r²SCAN+rVV10 predicts that Zr(NMe2)4 adsorbed on bare GaAs(110) (undissociated, 0.74 molecules/nm²) has a net Bader charge of the adsorbate of 0.11 e and a change in vacuum level on adsorption of -1.35 eV. r²SCAN+rVV10 gives Hf(NEtMe)4 adsorbed on bare GaN(10-10) (undissociated, 0.55 molecules/nm²) (remark: partly dissociated, with a bond stretched by over 18%) a net Bader charge of the adsorbate of 0.14 e and a change in vacuum level on adsorption of -1.00 eV.